Computed values

| crystal | symmetry | method | remark | formation energy per atom [eV/atom] |
|---|---|---|---|---|
| Ti2Au2InGa3 | Fmmm | DFT-LDA | doubtful: it includes the strain energy of another functional's geometry | -0.41 |
| ZrNiCdAl | P-6m2 | r2SCAN+rVV10 | - | -0.26 |
| Cs2Ga2Bi2O | C2/m | r2SCAN meta-GGA | - | -0.79 |
| Y2Ru3Pt | R-3m | HSE06 hybrid DFT | - | -0.61 |
| HfPtCuSi2 | I-4m2 | DFT (PBEsol) | - | -0.70 |
| AlPd2Ga | Cmcm | SG4 | - | -0.75 |
| Sr2Si3Ge | Pmm2 | r2SCAN meta-GGA | - | -0.39 |
| NbSi5C6 | P3m1 | PET-OMAD-S (machine-learned potential) | - | -0.12 |
| Cu6Si2N | Fm-3m | HSE06 hybrid DFT | doubtful: it includes the strain energy of another functional's geometry | 0.35 |
| Zn3Y6Al2In | Immm | HSE06 hybrid DFT | - | -0.49 |
| ZrNb3O6 | R-3 | SevenNet-0 (machine-learned potential) | - | -2.58 |
| Al5N2P3 | Imm2 | HSE06 hybrid DFT | - | -0.82 |
| SrZn3In | I4mm | r2SCAN meta-GGA | - | -0.28 |
| LiMgAs | F-43m | DFT-LDA | doubtful: it includes the strain energy of another functional's geometry | -0.78 |
| Mn2FeZn | P4/mmm | r2SCAN meta-GGA | doubtful: the cell isn't fully relaxed | 0.04 |
| PbSiCSn | R3m | PET-OMat-S (machine-learned potential) | - | 0.64 |